Calculated properties

gas-phase dissociation CoCl2(py) → CoCl(py) + Cl, py: pyridine by B2GP-PLYP-D3(BJ)//ωB97X-D3(BJ) (remark: not checked against measurements; spin-contaminated) → bond dissociation energy (BDE) at 0 K 3.54 eV
vapor-phase Ru(C2H4)(CO)3 splitting into neutral Ru(C2H4)(CO)2 and CO fragments by B2GP-PLYP-D3(BJ)//ωB97X-D3(BJ) (remark: not checked against measurements) → bond dissociation energy (BDE) at 0 K 1.69 eV
gas-phase dissociation MoCp2Cl2 → MoCp2Cl + Cl by r²SCAN-D4//ωB97X-D3(BJ) (remark: not checked against measurements) → bond dissociation energy (BDE) at 0 K 2.95 eV
gas-phase dissociation SiCl2(SMe2) → SiCl(SMe2) + Cl by PBE0-D3(BJ)//ωB97X-D3(BJ) (remark: not checked against measurements) → bond dissociation energy (BDE) at 0 K 4.21 eV
gas-phase dissociation SnH(NMe2)2 → Sn(NMe2)2 + H by B2GP-PLYP-D3(BJ)//ωB97X-D3(BJ) (remark: not checked against measurements) → bond dissociation energy (BDE) at 0 K 1.02 eV
reaction HCOF(g) → HCO(g) + F(g) by PBE0-D3(BJ)//ωB97X-D3(BJ) (remark: not checked against measurements) → bond dissociation energy (BDE) at 0 K 5.10 eV
gas-phase dissociation B(vinyl)3 → B(vinyl)2 + C2H3 by PBE0-D3(BJ)//ωB97X-D3(BJ) (remark: not checked against measurements) → bond dissociation energy (BDE) at 0 K 4.34 eV
the gas-phase dissociation AlPhCl2 → AlPhCl + Cl by PBE0-D3(BJ)//ωB97X-D3(BJ) (remark: not checked against measurements) → bond dissociation energy (BDE) at 0 K 5.00 eV
the gas-phase dissociation ReO2F → ReOF + O by CCSD(T)//ωB97X-D3(BJ) (remark: not checked against measurements; some of this molecule's thresholds have a large triples correction) → bond dissociation energy (BDE) at 0 K 6.96 eV
the gas-phase dissociation Sb(NH2)3 → Sb(NH2)2 + NH2 by CCSD(T)//ωB97X-D3(BJ) (remark: not checked against measurements) → bond dissociation energy (BDE) at 0 K 2.96 eV
reaction OAc(g) → CH3CO(g) + O(g), parent molecule: the neutral radical of the acetato ligand by PBE0-D3(BJ)//ωB97X-D3(BJ) (remark: not checked against measurements) → bond dissociation energy (BDE) at 0 K 4.50 eV
gas-phase dissociation SnCl2(OMe) → SnCl2 + OCH3 by PBE0-D3(BJ)//ωB97X-D3(BJ) (remark: not checked against measurements) → bond dissociation energy (BDE) at 0 K 1.23 eV